With DD-RSH-CAM, we obtain for aluminum-site nickel in luzonite Ga0.75Al0.25As in #215 (alloy with an ordered atomic arrangement) a distance from the Ni atom to its nearest neighbour, As (charge 0) of 2.46 Å, a displacement of the Ni atom from the lattice site (charge 0) of 0.08 Å, a distance from the Ni atom to its nearest neighbour, As (charge -1) of 2.44 Å and a displacement of the Ni atom from the lattice site (charge -1) of 0.11 Å.